According to the study of adsorption in HSE06 (starting from r2SCAN's structures), the (100) surface of δ′-Ti2N in I41/amd has an adsorption energy of O by HSE06 of -3.045 eV.
At the an optimally tuned hybrid (PBE-based) level, rhombohedral GeSb₂S₄ in R3m shows a tuned share of exact exchange at short range of 16.3 % and a spread of the Wannier function that it's tuned on of 3.30 Å².
According to r2SCANh, wurtz-stannite Cu₂MgSiSe₄ has a formation energy of -0.7 eV/atom.
According to r2SCAN meta-GGA, Hf2PbC in P63/mmc has a density of 13.34 g/cm³, an energy above competing phases of -41 meV/atom, a cohesive energy of 6.56 eV/atom and a states at Fermi level of 0.36 per eV per atom.
According to r2SCAN meta-GGA, β-NaFeO2-type LiGaSe₂ has an electronic permittivity by r2SCAN of 5.30.
At the r2SCAN meta-GGA level, the (201̄) surface plane of monoclinic MgNiSi₂ in P2₁/m (without spin polarization) shows a surface energy of 1.2 J/m2.
At the r2SCAN+rVV10, with faces that a learned potential relaxed and DFT didn't level, orthorhombic Ba₂BiInSe₅ in Cmc2₁ shows a formation energy of a 5 nm particle, from slabs that a learned potential relaxed and DFT didn't of -1.304 eV per atom.
At the r2SCAN meta-GGA level, BaAl4Se7 in Pmn21 shows a bulk modulus of 27 GPa.
At the DFT (PBEsol) level, tetragonal FeBe₁₂ in I4/mmm shows a density of 2.65 g/cm³, an energy above competing phases of 35 meV/atom and a states at Fermi level of 0.24 per eV per atom. In experiments on FeBe12 (I4/mmm), the density is 2.446 g/cm³ (X-ray density).
According to r2SCAN meta-GGA, monoclinic Lu₃₁SbO₃₂(O₂)₁₆ in Cm has a density of 9.35 g/cm³, an energy above competing phases of 67 meV/atom and a cohesive energy of 6.44 eV/atom.
According to DFT (PBEsol), In2Ga4O9 in P-3c1 has a density of 6.77 g/cm³ and an energy above competing phases of 42 meV/atom.
At the r2SCAN, against HSE06's band edges level, the point defect Ni_Ti in orthorhombic TiSnO₄ in Cmmm shows a defect's acceptor level, above the valence-band top of 1.42 eV and a defect's deepest level, from the nearer band edge of 1.68 eV.